Computed values

A neutral W interstitial in Ta2NbWC2 in P3m1, trigonal (periodic cell with 24 atoms) was studied in r²SCAN, where its electronic DOS in a window of about ±0.4 eV centered on the Fermi energy equals 0.398 states/eV per atom. Within GGA-PBEsol, Na substituting for V in B2 VRu in Pm-3m (1 in 16) is found to have an electronic DOS in a window of about ±0.4 eV centered on the Fermi energy of 1.312 states/eV per atom. BaSrCoWO6 in F-43m, cubic was studied in r²SCAN (remark: not the ground state; doubtful: the run may have ended in a false, metastable or unconverged electronic or spin state), where its electronic DOS in a window of about ±0.4 eV centered on the Fermi energy equals 0.331 states/eV per atom and its spin polarization near EF equals -99.90 %. B incorporated on the C sublattice (site 2 of 2) in Hf5Ga2C3 in C2/m, monoclinic (1 out of 9) was studied in GGA-PBEsol, where its electronic DOS in a window of about ±0.4 eV centered on the Fermi energy equals 0.296 states/eV per atom.